Calculated properties

formula & space group & functional & result \\
\hline
monoclinic Ga4La4SeS & C2/m, monoclinic & SevenNet-l3i5 (machine-learned potential) & Voigt–Reuss–Hill shear modulus 28.41 GPa; Young's modulus (Voigt–Reuss–Hill average) 73.31 GPa; ν_VRH 0.290; isotropic aggregate V_P 3.978 km s⁻¹; transverse sound velocity v_t of the polycrystalline aggregate 2.163 km s⁻¹; θ_D^el 242.9 K \\
hexagonal Al2GaLa2Ge & P-6m2, hexagonal & PET-OMat-S (machine-learned potential) & Voigt–Reuss–Hill shear modulus 53.06 GPa; Young's modulus (Voigt–Reuss–Hill average) 126.1 GPa; elastic tensor component C11 144.8 GPa; elastic tensor component C12 41.47 GPa; elastic tensor component C13 34.55 GPa; elastic tensor component C33 104.1 GPa \\
monoclinic AgLaSrS3 & C2/m, monoclinic & PET-OMAD-S (machine-learned potential) & Voigt–Reuss–Hill shear modulus 21.98 GPa; Young's modulus (Voigt–Reuss–Hill average) 57.36 GPa; max. Γ phonon freq. (computed cell) 272.7 1/cm; ν_VRH 0.304; isotropic aggregate V_P 3.990 km s⁻¹; transverse sound velocity v_t of the polycrystalline aggregate 2.116 km s⁻¹ \\
rhombohedral AlLuB2O6 & R-3, rhombohedral & PET-OMAD-S (machine-learned potential) & Voigt–Reuss–Hill shear modulus 82.00 GPa; Young's modulus (Voigt–Reuss–Hill average) 209.1 GPa; elastic tensor component C11 333.3 GPa; elastic tensor component C12 102.9 GPa; elastic tensor component C13 95.08 GPa; elastic tensor component C33 192.2 GPa \\
rhombohedral SnBi2CaO6 & R3, rhombohedral & MACE-MPA-0 (machine-learned potential) & Voigt–Reuss–Hill shear modulus 23.21 GPa; Young's modulus (Voigt–Reuss–Hill average) 63.29 GPa; elastic tensor component C11 136.1 GPa; elastic tensor component C12 96.95 GPa; elastic tensor component C13 38.00 GPa; elastic tensor component C33 105.4 GPa \\
cubic InAuHf & F-43m, cubic & PET-MAD-S 1.6 (machine-learned potential) & Voigt–Reuss–Hill shear modulus 40.68 GPa; Young's modulus (Voigt–Reuss–Hill average) 109.4 GPa; elastic tensor component C11 156.9 GPa; elastic tensor component C12 98.11 GPa; elastic tensor component C44 50.53 GPa; ν_VRH 0.345 \\
tetragonal TaLaSi & P4/nmm, tetragonal & DFT-PBEsol & Voigt–Reuss–Hill shear modulus 24.25 GPa; Young's modulus (Voigt–Reuss–Hill average) 66.03 GPa; elastic tensor component C11 124.0 GPa; elastic tensor component C12 111.4 GPa; elastic tensor component C13 42.83 GPa; elastic tensor component C33 102.5 GPa \\
tetragonal YLaCa2 & P4mm, tetragonal & PET-OMat-S (machine-learned potential) & Voigt–Reuss–Hill shear modulus 10.68 GPa; Young's modulus (Voigt–Reuss–Hill average) 27.56 GPa; elastic tensor component C11 42.57 GPa; elastic tensor component C12 8.00 GPa; elastic tensor component C13 17.86 GPa; elastic tensor component C33 25.81 GPa \\
orthorhombic InZn2CdSr & Imm2, orthorhombic & MACE-MPA-0 (machine-learned potential) & Voigt–Reuss–Hill shear modulus 16.77 GPa; Young's modulus (Voigt–Reuss–Hill average) 43.87 GPa; ν_VRH 0.308; isotropic aggregate V_P 3.164 km s⁻¹; transverse sound velocity v_t of the polycrystalline aggregate 1.667 km s⁻¹; θ_D^el 191.0 K \\
triclinic Cs2Sb2SeTe3 & P1, triclinic & DFT-PBEsol & Voigt–Reuss–Hill shear modulus 4.19 GPa; Young's modulus (Voigt–Reuss–Hill average) 10.76 GPa; ν_VRH 0.285; isotropic aggregate V_P 1.733 km s⁻¹; transverse sound velocity v_t of the polycrystalline aggregate 0.951 km s⁻¹ \\
tetragonal Zn4CdHf & P4/mmm, tetragonal & PET-MAD-S 1.6 (machine-learned potential) & Voigt–Reuss–Hill shear modulus 26.19 GPa; Young's modulus (Voigt–Reuss–Hill average) 71.26 GPa; elastic tensor component C11 110.8 GPa; elastic tensor component C12 79.43 GPa; elastic tensor component C13 71.55 GPa; elastic tensor component C33 102.5 GPa \\
Sb4Te4I3Cl & Cm & PET-OMat-S+D3(BJ) (machine-learned potential) & Voigt–Reuss–Hill shear modulus 11.17 GPa; Young's modulus (Voigt–Reuss–Hill average) 28.50 GPa; ν_VRH 0.276 \\